DFT results

YSc3AlInN6 (space group Pmm2) | GGA-PBEsol (remark: doubtful: the cell and its end members may not have kept one structure) | energy relative to the composition-weighted average of YSc3In2N6 and YSc3Al2N6 in their Pmm2 forms: 38.09 meV/atom